First-principles data

When Sc3RbK2Se6 (Cm, monoclinic) is calculated with r2SCAN, the average Se-site bond length (3 nearest neighbors) is 2.743 Å.
We ran r2SCAN+D3(BJ) on SnHfSe4 (C2/m, monoclinic) and found that its average Se-site bond length (3 nearest neighbors) is 2.698 Å.
We ran r2SCAN on PtSnSe4 (P2/m, monoclinic) and found that its average Se-site bond length (3 nearest neighbors) is 2.663 Å.